At the r²SCAN level, MgNiZn2 (space group I4/mmm) shows a 3d orbital population per Ni atom (occupied states) of 9.1, a barycentre of the filled part of the Ni 3d band referenced to the Fermi energy of -1.70 eV, a 3d orbital population per Zn atom (occupied states) of 10 and a barycentre of the filled part of the Zn 3d band referenced to the Fermi energy of -7.65 eV.

According to r²SCAN+rVV10, C14H13NO4S (space group P21) has a 2p orbital population per C atom (occupied states) of 2.8, a carbon 2p band centre (filled states only, valence band top at zero) of -4.44 eV, a 1s orbital population per H atom (occupied states) of 0.7, a hydrogen 1s band centre (filled states only, valence band top at zero) of -5.63 eV, a 2p orbital population per O atom (occupied states) of 4.7 and an oxygen 2p band centre (filled states only, valence band top at zero) of -4.00 eV.

At the r²SCAN+rVV10 level, Ba2N2Se (space group C2/c) shows a 5p orbital population per Ba atom (occupied states) of 6.0, a barium 5p band centre (filled states only, valence band top at zero) of -13.36 eV, a 2p orbital population per N atom (occupied states) of 3.6, a nitrogen 2p band centre (filled states only, valence band top at zero) of -5.29 eV, a 4p orbital population per Se atom (occupied states) of 5.3 and a selenium 4p band centre (filled states only, valence band top at zero) of -2.24 eV.

At the r²SCAN+rVV10 level, Ba2GeTe2Se2 (space group P21/m) shows a 5p orbital population per Ba atom (occupied states) of 6.0, a barium 5p band centre (filled states only, valence band top at zero) of -12.98 eV, a 4s orbital population per Ge atom (occupied states) of 1.3, a germanium 4s band centre (filled states only, valence band top at zero) of -9.47 eV, a 4p orbital population per Ge atom (occupied states) of 2.4 and a 5s orbital population per Te atom (occupied states) of 1.8.